r2SCAN+rVV10 gives tetragonal AgSr$_2$LiO$_4$ (P4/mmm) a V/N of 13.7 Å³/atom.